## SiF3CH3* → SiF2CH3* + F* on the Ni/Si-terminated NiSi(010) surface (lattice parameters b < a < c)
harmonic transition-state theory on r²SCAN+rVV10//rev-vdW-DF2 results
remark: the same calculation in rev-vdW-DF2 missed its lab check on barriers
200 °C forward rate constant, log10(k/s⁻¹): 4.2
300 °C forward rate constant, log10(k/s⁻¹): 5.5
400 °C forward rate constant, log10(k/s⁻¹): 6.4
log10 k_b (s⁻¹ per site, unit coverages) at 300 °C: -0.7
log10 of the reaction probability per gas-surface collision at 300 °C: -7.3